Calculated properties

clean Si₀.₅Ge₀.₅(100) with the p(2×2) buckled-dimer reconstruction, recoil ejection of Ge from the surface, kick 50° from the outward normal at a random open azimuth to the Ge atom, which has 2 Ge-Ge and 1 Ge-Si bonds to the surface and is outermost, 1.22 nm² cell at 0 K, one trajectory after a recoil of 11.74 eV by r²SCAN molecular dynamics -> Ge height change z(153.13 fs) − z(0) 3.50 Å, Ge height change z(193.26 fs) − z(0) 4.01 Å